Calculations on Ge9Si [I-4m2] with GFN1-xTB (tight binding) yield a shear modulus (Hill average) of 34.14 GPa, a Young's modulus (Hill average) of 87.87 GPa, an elastic constant C11 of 117.7 GPa, an elastic constant C12 of 39.07 GPa, an elastic constant C13 of 50.68 GPa and an elastic constant C33 of 102.4 GPa.

Calculations on Sc2LaAlO6 [R3] with SevenNet-0 (machine-learned potential) yield a shear modulus (Hill average) of 74.66 GPa, a Young's modulus (Hill average) of 193.9 GPa, an elastic constant C11 of 301.0 GPa, an elastic constant C12 of 127.8 GPa, an elastic constant C13 of 98.91 GPa and an elastic constant C33 of 218.4 GPa.

Calculations on orthorhombic NbTa<sub>2</sub>VO<sub>8</sub> [Cmm2, No. 35] with SevenNet-0 (machine-learned potential) yield a shear modulus (Hill average) of 61.94 GPa and a Young's modulus (Hill average) of 167.9 GPa.

With PET-OMAD-S (machine-learned potential), we obtain for rock-salt SiC a shear modulus (Hill average) of 283.3 GPa, a Young's modulus (Hill average) of 622.7 GPa, an elastic constant C11 of 531.5 GPa, an elastic constant C12 of 122.4 GPa, an elastic constant C44 of 352.4 GPa and a Poisson's ratio (Hill average) of 0.099. In the lab, SiC (phase not stated) shows a shear modulus of 179 GPa (ceramic, armour-grade tile, density 3.152 g/cm3, ultrasonic) and a Young's modulus of 480 GPa. In the lab, SiC (α, wurtzite, P63mc) shows a Poisson's ratio of 0.16.

With SevenNet-l3i5 (machine-learned potential), we obtain for rhombohedral NiCo<sub>2</sub>IrSi<sub>8</sub> [R3m, No. 160] a shear modulus (Hill average) of 24.79 GPa, a Young's modulus (Hill average) of 70.76 GPa, an elastic constant C11 of 196.5 GPa, an elastic constant C12 of 136.9 GPa, an elastic constant C13 of 145.6 GPa and an elastic constant C33 of 222.2 GPa.

Calculations on orthorhombic ZnCdSSe [Pmm2, No. 25] with DFT (r2SCAN) yield a shear modulus (Hill average) of 22.47 GPa, a Young's modulus (Hill average) of 60.23 GPa, a Poisson's ratio (Hill average) of 0.341, a longitudinal speed of sound in a polycrystal of 4.306 km/s and a transverse speed of sound in a polycrystal of 2.118 km/s.

With PET-OMat-S (machine-learned potential), we obtain for tetragonal Hg<sub>2</sub>STe [P-4m2, No. 115] a shear modulus (Hill average) of 13.19 GPa, a Young's modulus (Hill average) of 35.74 GPa, an elastic constant C11 of 67.15 GPa, an elastic constant C12 of 22.49 GPa, an elastic constant C13 of 35.38 GPa and an elastic constant C33 of 50.10 GPa.

Calculations on tetragonal RbCsClI [P4mm, No. 99] with MACE-MPA-0 (machine-learned potential) yield a shear modulus (Hill average) of 4.01 GPa, a Young's modulus (Hill average) of 10.17 GPa, an elastic constant C11 of 18.99 GPa, an elastic constant C12 of 10.93 GPa, an elastic constant C13 of 3.54 GPa and an elastic constant C33 of 6.33 GPa.

With PET-OMat-S (machine-learned potential), we obtain for Ta3Ag3Sn2 [P4mm] a shear modulus (Hill average) of 31.78 GPa, a Young's modulus (Hill average) of 87.13 GPa, an elastic constant C11 of 143.1 GPa, an elastic constant C12 of 117.8 GPa, an elastic constant C13 of 90.14 GPa and an elastic constant C33 of 136.1 GPa.

Calculations on PbSi4C5 [R3m] with SevenNet-l3i5 (machine-learned potential) yield a shear modulus (Hill average) of 97.54 GPa, a Young's modulus (Hill average) of 250.3 GPa, an elastic constant C11 of 340.6 GPa, an elastic constant C12 of 136.7 GPa, an elastic constant C13 of 105.3 GPa and an elastic constant C33 of 356.9 GPa.

Calculations on orthorhombic SnGe<sub>9</sub> [Imm2, No. 44] with PBE+D3 yield a shear modulus (Hill average) of 40.17 GPa and a Young's modulus (Hill average) of 96.54 GPa.

With MACE-MPA-0 (machine-learned potential), we obtain for Ta3NbC4 [P-6m2] a shear modulus (Hill average) of 79.23 GPa, a Young's modulus (Hill average) of 218.3 GPa and a Poisson's ratio (Hill average) of 0.378.

Calculations on orthorhombic HGaO<sub>2</sub> [Pmn2<sub>1</sub>, No. 31] (same cell size and shape as HAlO<sub>2</sub>) with PET-OMAD-S (machine-learned potential) (remark: doubtful) yield a shear modulus (Hill average) of 130.7 GPa, a Young's modulus (Hill average) of 342.6 GPa, a Poisson's ratio (Hill average) of 0.310, a longitudinal speed of sound in a polycrystal of 8.841 km/s, a transverse speed of sound in a polycrystal of 4.636 km/s and an elastic Debye temperature of 806.5 K.

Calculations on PtCoFe6 [R-3m] with EAM (force field) yield a shear modulus (Hill average) of 86.14 GPa, a Young's modulus (Hill average) of 227.7 GPa, an elastic constant C11 of 359.4 GPa, an elastic constant C12 of 154.1 GPa, an elastic constant C13 of 125.5 GPa and an elastic constant C33 of 384.7 GPa.

With PET-OMat-S (machine-learned potential), we obtain for tetragonal Pd<sub>2</sub>FeMn [P4/mmm, No. 123] (remark: not the ground state) a shear modulus (Hill average) of 47.70 GPa, a Young's modulus (Hill average) of 127.0 GPa, an elastic constant C11 of 156.1 GPa, an elastic constant C12 of 88.23 GPa, an elastic constant C13 of 121.5 GPa and an elastic constant C33 of 178.9 GPa.

With PET-MAD-S 1.6 (machine-learned potential), we obtain for cubic Sn<sub>4</sub>Pt<sub>3</sub>PdTi<sub>4</sub> [P-43m, No. 215] a shear modulus (Hill average) of 55.80 GPa, a Young's modulus (Hill average) of 146.8 GPa, an elastic constant C11 of 196.9 GPa, an elastic constant C12 of 100.1 GPa, an elastic constant C44 of 61.38 GPa and a Poisson's ratio (Hill average) of 0.315.